Computed values

## CuCdGe2O6 (C2/c)
r²SCAN+U results
dNN(Ge–O): 1.74 angstrom
dNN(Cu–O): 1.88 angstrom
dNN(Cd–O): 2.24 angstrom

## ordered Rb0.5Na0.5Br (R-3m)
HSE06 results
theoretical minimum direct band gap: 5.36 eV
theoretical band gap with SOC: 5.19 eV
theoretical lowest direct bandgap including spin-orbit interaction: 5.19 eV

## RuAuAl2 (P4/mmm)
r2SCAN results
dNN(Ru–Al): 2.59 angstrom
dNN(Au–Al): 2.72 angstrom

## Cs2FeAlSe4 (C2)
r²SCAN+rVV10 results
energy above the ground-state hull: 41 meV per atom
cohesive energy: 3.77 eV/atom
ρ_calc: 4.18 g/cc

## LaMnPdGe2 (I-4m2)
r2SCAN results
single-crystal elastic constant C11: 174 GPa
single-crystal elastic constant C12: 53.7 GPa
single-crystal elastic constant C13: 73.5 GPa
single-crystal elastic constant C33: 149 GPa
single-crystal elastic constant C44: 60.1 GPa
single-crystal elastic constant C66: 47.6 GPa

## LaPdF7 (P21/c)
r2SCAN results
mean Bader basin volume V_Bader of La: 17.8 Å^3
mean Bader basin volume V_Bader of Pd: 10.3 Å^3
mean Bader basin volume V_Bader of F: 15.0 Å^3

## LaAgSnSe3 (Pnma)
r²SCAN+rVV10 results
cell volume per atom: 26 Å³/atom

## La7PdPt4 (Cm)
r2SCAN results
shear elastic modulus: 14.1 GPa
Young's modulus E: 39.1 GPa
ν: 0.38
ρ_calc: 8.66 g/cc
inverse volume compressibility: 56.0 GPa
AU: 2.0

## Na2MgHfO4 (P2/m)
r2SCAN results
dNN(Hf–O): 2.07 angstrom
dNN(Mg–O): 2.14 angstrom
dNN(Na–O): 2.36 angstrom

## FeNi15Zn4 (P4/mmm)
r2SCAN results
resistivity–mean free path product along the worst axis: 15.8 ×10⁻¹⁶ Ω m²
transport spin polarisation: 49 %

## Tl2O3 (Ia-3)
r2SCAN results
absorption cross section per unit volume of a small sphere in water from 400 to 700 nm: 8.4 μm²/μm³
absorption cross section per unit volume of a small sphere in water from 700 to 1350 nm: 3.2 μm²/μm³

## Ga4SiO8 (C2/m)
r2SCAN results
shear elastic modulus: 89.3 GPa
Young's modulus E: 231 GPa
ν: 0.29
ρ_calc: 5.32 g/cc
inverse volume compressibility: 176 GPa
AU: 0.61